Calculated properties

formula & space group & case & functional & remark & relative energy vs. the R3m polymorph [meV per atom] \\
\hline
2H-SiC & - & starting from the wurtzite structure & LDA & doubtful: it includes the strain energy of another functional's geometry & 3.43 \\
ordered Mg$_{0.5}$Zn$_{0.5}$O & R$\bar{3}$m & - & WC & doubtful: it includes the strain energy of another functional's geometry & -16.12 \\
2H-CuAlO$_2$ & P6$_3$/mmc & - & TPSS & doubtful: it includes the strain energy of another functional's geometry & -456.9 \\
2H-ZnS & - & starting from the wurtzite structure & PET-MAD-S 1.6 (machine-learned potential) & - & 2.29 \\
GeTe & F$\bar{4}$3m & - & PET-OMat-S (machine-learned potential) & - & 264.3 \\
BN & P$\bar{6}$m2 & - & PET-OMAD-S (machine-learned potential) & doubtful: it includes the strain energy of another functional's geometry & 1.03 \\
KNbO3 & C2/m & - & MACE-MPA-0 (machine-learned potential) & - & 85.84 \\
cubic perovskite PbTiO$_3$ & - & - & r2SCAN & doubtful: it includes the strain energy of another functional's geometry & 12.76 \\
2H-CdI$_2$ & P$\bar{3}$m1 & - & r2SCAN+D4 & doubtful: it includes the strain energy of another functional's geometry & -1.04 \\
GaAlN2 & P3m1 & - & MACE-MPA-0 (machine-learned potential) & - & -4.06 \\
BiAs & P6$_3$mc & - & revPBE & - & 74.30 \\
tetragonal perovskite BaTiO$_3$ & - & - & MACE-MPA-0 (machine-learned potential) & - & 3.65 \\
BiSb & P6$_3$mc & - & PBE+D3 & - & 179.8 \\